Simulation summary

PtNb2S6 (C2/m, No. 12) / r2SCAN+rVV10 / electronic DOS at the Fermi energy 0.13 per eV per atom